Calculated properties

Q: What does PBEsol on HSE06 geometries give for the Be_Ga-Hᵢ complex in beta-Ga₂O₃ (charge +1, spin 1/2, on the Ga site with 4 O at a mean 1.84 Å, about C1 symmetry, nucleus: Be with 4 O at 1.58 to 1.79 Å, part of the defect, 1.73 Å from the atom with the most spin)?
A: The ⁹Be isotropic hyperfine interaction constant a is 1.90 MHz, the ⁹Be anisotropic hyperfine parameter b (A∥ = a + 2b) is -0.87 MHz, the ⁹Be quadrupole coupling constant is -0.75 MHz and the spin-up minus spin-down electron count in the atom's Voronoi cell is -0.004 electrons.